Computed values

Ti substituting for Cu at the Σ5 (210)[001] symmetric tilt grain boundary in fcc Cu, one Ti atom per 0.14 nm² of boundary, pulled along its normal at 0 K with the lateral lattice held, 30-site bicrystal 3.6 Å across at its narrowest with boundaries 12 Å apart; PBEsol (remark: not checked against measurements; the boundary with Ti rearranged before its highest stress); change in the ideal tensile strength from the clean boundary's -11.5 %